Calculated properties

wurtzite GaN, complex of a vacancy on the Ga sublattice and a Sn substitutional on Ga, net spin moment: 1 μB for charge -1, 0 μB for charge -2; DFT (r2SCAN) (remark: such values missed their lab check); Franck–Condon energy E_FC in final charge state -1, from the ground-state geometry of initial charge state -2: 0.37 eV; Huang–Rhys factor in charge state -1, starting from the geometry of charge state -2: 8.5; effective phonon energy ħΩ in charge state -1, along the -1/-2 configuration coordinate: 33 meV; Franck–Condon energy E_FC in final charge state -2, from the ground-state geometry of initial charge state -1: 0.52 eV; Huang–Rhys factor in charge state -2, starting from the geometry of charge state -1: 11; effective phonon energy ħΩ in charge state -2, along the -1/-2 configuration coordinate: 40 meV
diamond cubic Si (Fd-3m, cubic), H interstitial defect, net spin moment: 0 μB for charge +1, 1 μB for charge 0; HISS (remark: one charge is never the lowest (negative U); such values missed their lab check); Franck–Condon energy E_FC in final charge state +1, from the ground-state geometry of initial charge state 0: 0.06 eV; Huang–Rhys factor in charge state +1, starting from the geometry of charge state 0: 1.6; effective phonon energy ħΩ in charge state +1, along the +1/0 configuration coordinate: 36 meV; Franck–Condon energy E_FC in final charge state 0, from the ground-state geometry of initial charge state +1: 0.05 eV; Huang–Rhys factor in charge state 0, starting from the geometry of charge state +1: 1.5; effective phonon energy ħΩ in charge state 0, along the +1/0 configuration coordinate: 35 meV